Calculated properties

According to r2SCAN, monoclinic LiNbIr8 (Cm) has a calculated density of 19.07 g cm⁻³, an energy relative to competing phases of 67 meV per atom, a cohesive energy Ec of 6.79 eV/atom and a DOS at EF of 0.71 per eV per atom.
At the r²SCAN+rVV10 level, triclinic LiCu4B9C12N9I5 (P1) shows a calculated density of 3.76 g cm⁻³, an energy relative to competing phases of 44 meV per atom and a cohesive energy Ec of 6.14 eV/atom.
According to r2SCAN, monoclinic CuAsTeSe (P2_1/m) has a calculated density of 5.91 g cm⁻³, an energy relative to competing phases of 77 meV per atom, a cohesive energy Ec of 2.94 eV/atom and a DOS at EF of 0.06 per eV per atom.
At the r²SCAN+rVV10 level, Li3Ti4PdPt3In3Sn (R3m) shows a calculated density of 9.20 g cm⁻³, an energy relative to competing phases of 8 meV per atom and a cohesive energy Ec of 4.63 eV/atom.